DFT results

[r2SCAN+rVV10] Pt1 Se4 Te1 [C2/m, #12]: monolayer ionization energy = 5.23 eV, electron affinity (EA) of a single layer = 4.55 eV, single-layer thickness (outermost atoms, center to center) = 3.18 angstrom, interlayer spacing in the crystal = 5.96 angstrom, min. interlayer contact length = 3.45 angstrom
[r2SCAN+rVV10] GaSiTe3 [P-31m]: monolayer ionization energy = 5.42 eV, electron affinity (EA) of a single layer = 4.65 eV, single-layer thickness (outermost atoms, center to center) = 3.57 angstrom, monolayer strain on release from the crystal = 0.0 %, interlayer spacing in the crystal = 7.11 angstrom, min. interlayer contact length = 4.07 angstrom
[r2SCAN+rVV10] I1 La1 N1 [C2/m, #12]: monolayer ionization energy = 5.28 eV, electron affinity (EA) of a single layer = 4.42 eV, single-layer thickness (outermost atoms, center to center) = 7.10 angstrom, monolayer strain on release from the crystal = 0.0 %, interlayer spacing in the crystal = 10.56 angstrom, min. interlayer contact length = 4.19 angstrom
[r2SCAN+rVV10] Pt1 Te2 [R3̄m, #166]: monolayer ionization energy = 4.90 eV, electron affinity (EA) of a single layer = 4.12 eV, single-layer thickness (outermost atoms, center to center) = 2.81 angstrom, interlayer spacing in the crystal = 5.97 angstrom, min. interlayer contact length = 3.90 angstrom
[r2SCAN+rVV10] Pd1 Se4 Sn1 [P2/m, #10]: monolayer ionization energy = 5.91 eV, electron affinity (EA) of a single layer = 5.24 eV, single-layer thickness (outermost atoms, center to center) = 3.02 angstrom, interlayer spacing in the crystal = 5.61 angstrom, min. interlayer contact length = 3.39 angstrom
[r2SCAN+rVV10] Pt1 Se1 Te1 [P2₁/m, #11]: monolayer ionization energy = 5.35 eV, electron affinity (EA) of a single layer = 4.33 eV, single-layer thickness (outermost atoms, center to center) = 2.82 angstrom, interlayer spacing in the crystal = 5.24 angstrom, min. interlayer contact length = 3.39 angstrom
[r2SCAN+rVV10] Cl1 I2 Ir1 [C2/m, #12]: monolayer ionization energy = 5.68 eV, electron affinity (EA) of a single layer = 3.91 eV, single-layer thickness (outermost atoms, center to center) = 3.00 angstrom, interlayer spacing in the crystal = 6.38 angstrom, min. interlayer contact length = 3.95 angstrom
[r2SCAN+rVV10] Br6 Li2 Po1 [P3̄1m, #162]: monolayer ionization energy = 7.59 eV, electron affinity (EA) of a single layer = 4.23 eV, single-layer thickness (outermost atoms, center to center) = 3.13 angstrom, monolayer strain on release from the crystal = 0.0 %, interlayer spacing in the crystal = 6.30 angstrom, min. interlayer contact length = 3.87 angstrom